Computed values

With DFT (PBEsol), we obtain for tungsten replacing molybdenum in β-HfMo2O8 in C2/c, No. 15 (1 in 8) (remark: doubtful: the cell isn't fully relaxed) a substitution energy of -0.68 eV. Calculations on tellurium replacing selenium (4-fold site) in Hg1 Se3 Sn2 in C2/c, No. 15 (1 in 12) with DFT (PBEsol) yield a substitution energy of 0.33 eV.